Simulation summary

Compound  System  Method  ΔH_sol(Re on Nb site) [eV]  Heat of solution of rhenium on the niobium sublattice at the solubility limit [eV]  Volume change per Re atom substituting for Nb [Å³]  Eb(Re_Nb–vacancy) [eV]
C40 NbSi2  dilute limit of Re doping  r²SCAN  -0.71  0.44  -6.1  0.42